Calculated properties

- Cs2LiPO4 (Cmc21), neutral Cs vacancy (7-fold site), 32-atom cell: r²SCAN mean radial displacement of the defect's first coordination shell (positive outward) 0.014 Å, max. displacement of host atoms 0.228 Å
- In2Ga5As6Sb (R3m), neutral Ga_In (next to 4 As), 42-atom cell: r²SCAN mean radial displacement of the defect's first coordination shell (positive outward) -0.138 Å, max. displacement of host atoms 0.156 Å
- Sr2Rh5Ge4 (Fmmm), neutral Rh vacancy (site 3 of 3), 33-atom cell: r²SCAN mean radial displacement of the defect's first coordination shell (positive outward) -0.002 Å, max. displacement of host atoms 0.225 Å
- rubidium copper carbide RbCuC2 (P42/mmc), neutral V_C, 32-atom cell: r²SCAN mean radial displacement of the defect's first coordination shell (positive outward) -0.603 Å, max. displacement of host atoms 0.603 Å
- niobium molybdenum nitride NbMoN2 (Pmma), neutral V_Nb, 32-atom cell: r²SCAN mean radial displacement of the defect's first coordination shell (positive outward) 0.030 Å, max. displacement of host atoms 0.140 Å
- aluminum hafnium zirconium carbide Al4Hf2ZrC6 (R-3m), neutral Zr_Hf, 52-atom cell: r²SCAN mean radial displacement of the defect's first coordination shell (positive outward) 0.014 Å, max. displacement of host atoms 0.014 Å
- ZnTe (zinc telluride) (P-3m1), neutral V_Te, 36-atom cell: r2SCAN+D3(BJ) mean radial displacement of the defect's first coordination shell (positive outward) -0.275 Å, max. displacement of host atoms 0.610 Å
- titanium aluminum nitride TiAl3N4 (I4/mmm), neutral V_N (next to 5 Al and 1 Ti), 40-atom cell: r²SCAN mean radial displacement of the defect's first coordination shell (positive outward) -0.021 Å, max. displacement of host atoms 0.270 Å
- gallium aluminum antimonide Ga4Al3Sb7 (P1), neutral V_Al (site 1 of 2), 28-atom cell: r²SCAN mean radial displacement of the defect's first coordination shell (positive outward) -0.285 Å, max. displacement of host atoms 0.347 Å
- Ti-Pd-In compound Ti6PdIn (Pm-3), neutral V_In, 32-atom cell: r²SCAN mean radial displacement of the defect's first coordination shell (positive outward) -0.023 Å, max. displacement of host atoms 0.023 Å
- Cd7HgSe7Te (Cm), neutral V_Se (site 6 of 7), 32-atom cell: r²SCAN mean radial displacement of the defect's first coordination shell (positive outward) -0.169 Å, max. displacement of host atoms 1.273 Å
- SnGe7Si4 (Pm), neutral Ge vacancy (site 2 of 7), 24-atom cell: r²SCAN (remark: doubtful: a label or description may not fit the structure that was computed) mean radial displacement of the defect's first coordination shell (positive outward) -0.585 Å, max. displacement of host atoms 1.987 Å
- magnesium iridium phosphide MgIrP (Pnma), neutral V_P, 24-atom cell: r²SCAN mean radial displacement of the defect's first coordination shell (positive outward) -0.062 Å, max. displacement of host atoms 0.494 Å
- palladium gold tin antimonide Pd3AuSn2Sb6 (R-3), neutral Pd_Sn, 24-atom cell: r²SCAN mean radial displacement of the defect's first coordination shell (positive outward) -0.316 Å, max. displacement of host atoms 1.348 Å
- Mo-Ni compound MoNi7 (P-6m2), neutral V_Ni (site 3 of 3), 24-atom cell: r²SCAN mean radial displacement of the defect's first coordination shell (positive outward) -0.030 Å, max. displacement of host atoms 0.076 Å
- Ti-Nb-Zn compound Ti4Nb4Zn (I4/mmm), neutral Nb_Ti, 27-atom cell: r²SCAN mean radial displacement of the defect's first coordination shell (positive outward) 0.006 Å, max. displacement of host atoms 0.054 Å